Simulation summary

- ZrTiPd2Si2 in P-4m2: r²SCAN elastic Debye temperature 402.1 K
- SiGeO₄ in I4̄: MACE-MPA-0 (machine-learned potential) shear modulus (Hill average) 24.93 GPa, Young's modulus (Hill average) 57.39 GPa, elastic constant C11 73.12 GPa, elastic constant C12 -19.21 GPa, elastic constant C13 20.29 GPa, elastic constant C33 69.10 GPa
- IrCo₂NiGa₄ in R3̄m: MACE-MPA-0 (machine-learned potential) energy of formation -0.33 eV/atom
- CdHgSe2 in Fd-3m: GGA-PBEsol density of states within about 0.4 eV of the Fermi level 0.381 states/eV per atom, energy relative to the P4/mmm order 15.90 meV/atom
- Nb₃TaO₈ in Pmmm: MACE-MPA-0 (machine-learned potential) shear modulus (Hill average) 71.85 GPa, Young's modulus (Hill average) 195.1 GPa, Poisson's ratio (Hill average) 0.357, longitudinal speed of sound in a polycrystal 6.970 km/s, transverse speed of sound in a polycrystal 3.282 km/s, elastic Debye temperature 477.8 K
- rock-salt USb: LDA elastic constant C12 5.14 GPa, elastic constant C44 3.96 GPa, largest spin moment on one atom 2.137 μB, Poisson's ratio (Hill average) 0.350; vs measured: ordered moment = 2.8 μB (NaCl type, for U)
- Sn₂Ge₃Se₂Te₃ in R3̄m: PET-OMat-S (machine-learned potential) energy of formation -0.19 eV/atom
- IrRh₅Al₈ in P2/m, (001) in-plane biaxial strain of +1.5%, no out-of-plane cell relaxation: r²SCAN mean distance to the nearest neighbour 2.534 Å, shortest distance from Al to its first shell of neighbours 2.515 Å, longest distance from Al to its first shell of neighbours 3.117 Å
- C₇H₁₁NO₅ in P1̄: r2SCAN+D3(BJ) (remark: doubtful) hole mass (harmonic mean over directions) 6.243 m_e
- Y₄HfSi₃O₁₄ in R3̄m: r²SCAN mean electron mass 0.99 m_e
- Ca₃Ni₈In in R3m, pressure: 15 GPa: r²SCAN density of states within about 0.4 eV of the Fermi level 0.688 states/eV per atom
- Pb₈Te₃SeH₈ in C2/m: GGA-PBEsol volume 19.4 Å³/atom
- IrHgTe4 in P2/m: GGA-PBEsol volume 26.5 Å³/atom
- beta-CsSnBr₃, +3% isotropic strain within the (001) plane: GGA-PBEsol energy relative to the unstrained cell 7.776 meV/atom, mean in-plane stress, positive in tension 1.087 GPa
- Hf2MoCd in P4/mmm: r²SCAN bulk modulus 124 GPa
- ZnTiF₆ in Fm3̄m, pressure: 4 GPa: HSE06 volume 14.2 Å³/atom